Within r2SCAN, a single interstitial In atom in a-Ta₄N₅ (relaxed from the largest voids, mean over sites) (remark: not checked against measurements; a learned potential made the glass; the glass settled further at some sites) is found to have a solution energy with bulk indium as the reference state of 1.77 eV.
One boron atom captured by a single vacancy in Ti (space group P6₃/mmc, hexagonal) (B next to 12 Ti, including the vacancy's formation, B taken from B2H6 with release of H2) was studied in PBEsol on rescaled r²SCAN geometries (remark: not checked against measurements), where its E_sol (no ZPE) equals 0.72 eV and its heat of solution with the ZPE correction calculated in r2SCAN equals 0.33 eV.
Within r²SCAN on r²SCAN+rVV10 geometries, one HF molecule in non-crystalline SiCN hydrogenated to 21 at.% H (cell formula Si₄₆N₃₂C₂₆H₂₈) (at one cell's lowest site, centred 2.26 Å from the nearest atom of the undisturbed glass, closest contact H to N 1.64 Å) (remark: not checked against measurements; the glass is a bond-switching model; for the intact gas, which may also react with the glass) is found to have a ΔE_sol (free gas → dissolved state, negative if exothermic) of -0.55 eV.
Within r²SCAN+rVV10 on r²SCAN geometries, a single interstitial Ru atom in a-Hf₂Si₂O₅N₂ (charge +2, Fermi level at mid-gap, mean over cells' lowest sites) (remark: not checked against measurements; a learned potential made the glass) is found to have a solution energy with bulk ruthenium as the reference state of 2.96 eV and an E_sol vs. isolated Ru atom of -3.71 eV.
Al on B's site in ZrB2 (space group P6/mmm) (rich limits set by the pure elements or spontaneous vacancies, ignoring other compounds) was studied in PBEsol on r²SCAN geometries (remark: not checked against measurements; may not be converged with the cell's size), where its dissolution energy of Al from bulk Al (Zr-rich) equals 1.86 eV and its dissolution energy of Al from bulk Al (B-rich) equals 3.48 eV.
Within r²SCAN+rVV10, one Ne atom in amorphous SiBCN network in which 8% of the atoms are hydrogen (simulation cell Si₂₈B₂₄N₅₄C₈H₁₀) (at one cell's lowest site, centred 2.57 Å from the nearest atom of the undisturbed glass, closest contact Ne to H 2.58 Å) (remark: not checked against measurements; the glass is a bond-switching model) is found to have a ΔE_sol (free gas → dissolved state, negative if exothermic) of -0.18 eV and a zero-point vibrational energy (ZPVE) correction to the solution energy of 0.01 eV.
Within RPBE on r²SCAN geometries, a single interstitial Ru atom in a-Ti₃₅Al₁₅N₅₀ (relaxed from the largest voids, mean over sites) (remark: not checked against measurements; a learned potential made the glass) is found to have a solution energy with bulk ruthenium as the reference state of 1.43 eV.
One Cl2 molecule in organosilicate glass (SiCOH) with CH3/Si = 1/3 (Si₃₀C₁₀O₅₅H₃₀ model) (at one cell's lowest site, centred 2.39 Å from the nearest atom of the undisturbed glass, closest contact Cl to H 2.69 Å) was studied in r²SCAN+rVV10 (remark: not checked against measurements; the glass is a bond-switching model), where its ΔE_sol (free gas → dissolved state, negative if exothermic) equals -0.49 eV and its zero-point vibrational energy (ZPVE) correction to the solution energy equals 0.02 eV.
an additional Sb atom in F-doped silica glass (SiOF) with 7% F (charge 0, mean over cells' lowest sites) was studied in r²SCAN+rVV10 on r²SCAN geometries (remark: not checked against measurements; the glass is a bond-switching model), where its solution energy with bulk antimony as the reference state equals 2.55 eV and its E_sol vs. isolated Sb atom equals -0.25 eV.
Within rev-vdW-DF2 on r²SCAN+rVV10 geometries, one triplet O2 molecule in Si₃₂C₁₆O₄₈H₃₂ supercell representing OSG (SiCOH) with one CH₂ bridge per three oxygen bridges (at one cell's lowest site, centred 2.75 Å from the nearest atom of the undisturbed glass, closest contact O to H 2.65 Å) (remark: not checked against measurements; the glass is a bond-switching model; the search can miss sites where the gas takes an electron or reacts) is found to have a ΔE_sol (free gas → dissolved state, negative if exothermic) of -0.27 eV.
Within r²SCAN+rVV10, one HF molecule in hydrogenated amorphous silicon carbonitride (SiCN:H) with 39% H (modelled as Si36N22C28H54) (at one cell's lowest site, centred 1.75 Å from the nearest atom of the undisturbed glass, closest contact H to N 1.49 Å) (remark: not checked against measurements; the glass is a bond-switching model; for the intact gas, which may also react with the glass) is found to have a ΔE_sol (free gas → dissolved state, negative if exothermic) of -0.80 eV and a zero-point vibrational energy (ZPVE) correction to the solution energy of 0.05 eV.
One H2 molecule in amorphous GeS2 (at one cell's lowest site, centred 3.12 Å from the nearest atom of the undisturbed glass, closest contact H to S 2.98 Å) was studied in PBE0-D3(BJ) on r²SCAN+rVV10 geometries (remark: not checked against measurements; a learned potential made the glass), where its ΔE_sol (free gas → dissolved state, negative if exothermic) equals -0.15 eV.